Simulation summary

According to PBEsol, W3CrMo2N6 (R3) has a ΔEf of -0.5 eV atom⁻¹.

According to PBEsol, Se at the N position in HfZrN2 (No. 187) (25% Se) has a density of states within about 0.4 eV of the Fermi energy of 0.422 states/eV per atom.

At the optB88-vdW level, a two-dimensional structure of gamma-InSe (2 layers) shows an ionization potential (IP) of 5.9 eV.

According to MACE-MPA-0 (machine-learned potential), the (010) surface plane of beta-TaNO (5.0 Å film) has an E_surf of 2.6 J/m2.